At the hybrid DFT (HSE06) level, C4H12Cu2F4N2O4 (C2/c) shows a max abs(m) in Cu atomic spheres of 0.81 μB.